First-principles data

* ordered Ba0.25Ca0.75Al2 [R3m, #160], neutral aluminum vacancy defect (VAl) (site 3 of 4), 48-atom simulation cell, with respect to the elemental phases: MACE-MPA-0 (machine-learned potential) formation energy 1.21 eV
* ZrTiMoIr [F-43m, #216], neutral hydrogen interstitial (H_{i}), 32-atom simulation cell, with respect to the elemental phases: r2SCAN+SOC formation energy -0.11 eV